compound, space group, theory, result
Pd₈Cu₂Si (palladium copper silicide), C2/m, DFT (r2SCAN), Pd 4d electron count per atom (filled states) 9.4; EF-referenced center of mass of the occupied Pd 4d partial DOS -2.62 eV; Cu 3d electron count per atom (filled states) 9.8; EF-referenced center of mass of the occupied Cu 3d partial DOS -2.06 eV; Si 3p electron count per atom (filled states) 2.5; EF-referenced center of mass of the occupied Si 3p partial DOS -4.65 eV
VNiGa intermetallic, I4mm, DFT (r2SCAN), Ga 4p electron count per atom (filled states) 2.5; EF-referenced center of mass of the occupied Ga 4p partial DOS -4.24 eV
Ba2Ag12Sb7, P-3, DFT (r2SCAN), Sb 5p electron count per atom (filled states) 4.1; EF-referenced center of mass of the occupied Sb 5p partial DOS -2.72 eV
Li₂La₃AmSb₂O₁₂, P1, DFT (r2SCAN), La 5d electron count per atom (filled states) 1.1; centroid of the occupied La 5d PDOS (E_VBM = 0) -3.83 eV; La 4f electron count per atom (filled states) 0.2; centroid of the occupied La 4f PDOS (E_VBM = 0) -2.98 eV; Am 6d electron count per atom (filled states) 1.1; centroid of the occupied Am 6d PDOS (E_VBM = 0) -3.93 eV
SrPb intermetallic, Cmcm, DFT (r2SCAN), Pb 6s electron count per atom (filled states) 1.7; EF-referenced center of mass of the occupied Pb 6s partial DOS -8.73 eV; Pb 6p electron count per atom (filled states) 3.5; EF-referenced center of mass of the occupied Pb 6p partial DOS -1.96 eV
Eu3Cu8Sn4, P63mc, DFT (r2SCAN), Sn 5s electron count per atom (filled states) 1.4; EF-referenced center of mass of the occupied Sn 5s partial DOS -7.78 eV; Sn 5p electron count per atom (filled states) 3.2; EF-referenced center of mass of the occupied Sn 5p partial DOS -2.75 eV
La₃Mg₇Rh₄ intermetallic, C2/m, DFT (r2SCAN), La 5d electron count per atom (filled states) 2.5; EF-referenced center of mass of the occupied La 5d partial DOS -2.19 eV; La 4f electron count per atom (filled states) 0.2; EF-referenced center of mass of the occupied La 4f partial DOS -1.62 eV; Rh 4d electron count per atom (filled states) 8.7; EF-referenced center of mass of the occupied Rh 4d partial DOS -2.22 eV
ZrAgGaAl intermetallic, Pmmm, DFT (r2SCAN), Ga 4p electron count per atom (filled states) 2.3; EF-referenced center of mass of the occupied Ga 4p partial DOS -3.10 eV; Al 3p electron count per atom (filled states) 2.1; EF-referenced center of mass of the occupied Al 3p partial DOS -3.28 eV
Y₆CoCu₅ intermetallic, Immm, DFT (r2SCAN), Y 4d electron count per atom (filled states) 2.3; EF-referenced center of mass of the occupied Y 4d partial DOS -1.93 eV; Co 3d electron count per atom (filled states) 7.8; EF-referenced center of mass of the occupied Co 3d partial DOS -1.92 eV; Cu 3d electron count per atom (filled states) 9.7; EF-referenced center of mass of the occupied Cu 3d partial DOS -3.15 eV
CePu₂O₆ (cerium plutonium oxide), P-3m1, r2SCAN+U, Pu 5f electron count per atom (filled states) 4.7; centroid of the occupied Pu 5f PDOS (E_VBM = 0) -1.24 eV; O 2p electron count per atom (filled states) 4.7; centroid of the occupied O 2p PDOS (E_VBM = 0) -2.55 eV
FrKTe (francium potassium telluride), Pnma, r2SCAN+rVV10, K 3p electron count per atom (filled states) 6.0; centroid of the occupied K 3p PDOS (E_VBM = 0) -13.64 eV; Te 5s electron count per atom (filled states) 1.8; centroid of the occupied Te 5s PDOS (E_VBM = 0) -8.95 eV; Te 5p electron count per atom (filled states) 5.3; centroid of the occupied Te 5p PDOS (E_VBM = 0) -0.34 eV
ikunolite (Bi₄S₃), R-3m, r2SCAN+rVV10, Bi 6s electron count per atom (filled states) 1.9; EF-referenced center of mass of the occupied Bi 6s partial DOS -10.96 eV; Bi 6p electron count per atom (filled states) 2.6; S 3p electron count per atom (filled states) 4.6; EF-referenced center of mass of the occupied S 3p partial DOS -3.79 eV
C5H14Cl4N3Sb, P-1, r2SCAN+rVV10, N 2p electron count per atom (filled states) 3.5; centroid of the occupied N 2p PDOS (E_VBM = 0) -4.92 eV; H 1s electron count per atom (filled states) 0.6; centroid of the occupied H 1s PDOS (E_VBM = 0) -5.34 eV; Sb 5s electron count per atom (filled states) 1.9; centroid of the occupied Sb 5s PDOS (E_VBM = 0) -7.02 eV
Ca₇In₃O₂ (calcium indium oxide), Cmmm, DFT (r2SCAN), In 5s electron count per atom (filled states) 1.5; EF-referenced center of mass of the occupied In 5s partial DOS -5.24 eV; In 5p electron count per atom (filled states) 3.4; EF-referenced center of mass of the occupied In 5p partial DOS -1.20 eV; O 2p electron count per atom (filled states) 5.4; EF-referenced center of mass of the occupied O 2p partial DOS -4.79 eV
Hf₂Pd₂Ga₃ intermetallic, C2/m, DFT (r2SCAN), Hf 5d electron count per atom (filled states) 2.9; EF-referenced center of mass of the occupied Hf 5d partial DOS -2.46 eV; Pd 4d electron count per atom (filled states) 9.2; EF-referenced center of mass of the occupied Pd 4d partial DOS -3.82 eV; Ga 4s electron count per atom (filled states) 1.0; EF-referenced center of mass of the occupied Ga 4s partial DOS -7.51 eV
FeCr₂IrO₈ (iron chromium iridium oxide), Cmmm, r2SCAN+U, O 2p electron count per atom (filled states) 4.9; EF-referenced center of mass of the occupied O 2p partial DOS -3.88 eV